layered hexagonal phase of ZnO with a manganese cation fraction of 8.33%, constrained to stay flat (stress-free, Zn44Mn4O48 SQS supercell, one configuration) was studied in HSE06 on r2SCAN+rVV10 geometries (remark: not checked against measurements; a structure has almost no gap, so the k-mesh may be too coarse), where its total energy difference with respect to the wurtzite phase equals 121.9 meV per formula unit.
ZnO in the NaCl (B1) structure with 2.08% hafnium on the metal sites and compensating metal vacancies on 2.08% of them (stress-free, Zn46HfO48 SQS supercell, one configuration) was studied in DFT-LDA (remark: the same calculation in r2SCAN+rVV10 missed its lab check), where its total energy difference with respect to the wurtzite phase equals 171.6 meV per formula unit.
Be/Hf co-doped zinc-blende AlN (12.5% Be and 12.5% Hf, as fractions of cation sites) (stress-free, Al36Be6Hf6N48 SQS supercell, one configuration) was studied in r2SCAN meta-GGA (remark: not checked against measurements), where its total energy difference with respect to the wurtzite phase equals 43.3 meV per formula unit.
Within r2SCAN meta-GGA, Ga/La co-doped zinc-blende AlN (16.7% Ga and 16.7% La, as fractions of cation sites) (stress-free, Al32Ga8La8N48 SQS supercell, one configuration) (remark: not checked against measurements; sensitive to the k-mesh or electronic state) is found to have a total energy difference with respect to the wurtzite phase of 26.7 meV per formula unit.
Li/Ti co-doped zinc-blende GaN (8.33% Li and 16.7% Ti, as fractions of cation sites) (stress-free, Ga36Ti8Li4N48 SQS supercell, one configuration) was studied in DFT (PBEsol) (remark: not checked against measurements), where its total energy difference with respect to the wurtzite phase equals 54.8 meV per formula unit.
Within r2SCAN meta-GGA, Mg/Hf co-doped zinc-blende AlN (12.5% Mg and 12.5% Hf, as fractions of cation sites) (stress-free, Al36Mg6Hf6N48 SQS supercell, one configuration) (remark: not checked against measurements) is found to have a total energy difference with respect to the wurtzite phase of 37.3 meV per formula unit.
layered hexagonal phase of Zn0.67Mg0.33O with a strontium cation fraction of 4.17%, constrained to stay flat (stress-free, Zn30Mg16Sr2O48 SQS supercell, one configuration) was studied in r2SCAN+rVV10 (remark: not checked against measurements), where its total energy difference with respect to the wurtzite phase equals 56.1 meV per formula unit.
Within r2SCAN meta-GGA, zinc blende ZnO with In on 8.33% of the cation sites and compensating vacancies on 4.17% of the cation sites (stress-free, one quasi-random Zn42In4O48 cell) (remark: not checked against measurements) is found to have a total energy difference with respect to the wurtzite phase of 15.4 meV per formula unit.
sphalerite-structure ZnS:Cd (25 at.% of cations) (stress-free, Zn36Cd12S48 SQS supercell, one configuration) was studied in r2SCAN meta-GGA (remark: not checked against measurements), where its total energy difference with respect to the wurtzite phase equals -1.6 meV per formula unit.
Within DFT-LDA, Mg-Si co-doped h-BN-like Al0.75Sc0.25N (8.33% Mg, 8.33% Si of cation sites), constrained to be planar (stress-free, Al28Sc12Si4Mg4N48 SQS supercell, one configuration) (remark: not checked against measurements) is found to have a total energy difference with respect to the wurtzite phase of 74.9 meV per formula unit.
Ca-Ge co-doped h-BN-like AlN (16.7% Ca, 16.7% Ge of cation sites), constrained to be planar (stress-free, Al32Ca8Ge8N48 SQS supercell, one configuration) was studied in HSE06 on r2SCAN+rVV10 geometries (remark: not checked against measurements), where its total energy difference with respect to the wurtzite phase equals 301.7 meV per formula unit.
Li-Y co-doped h-BN-like ZnO (16.7% Li, 16.7% Y of cation sites), constrained to be planar (stress-free, Zn32Li8Y8O48 SQS supercell, one configuration) was studied in r2SCAN+rVV10 (remark: not checked against measurements), where its total energy difference with respect to the wurtzite phase equals 59.3 meV per formula unit.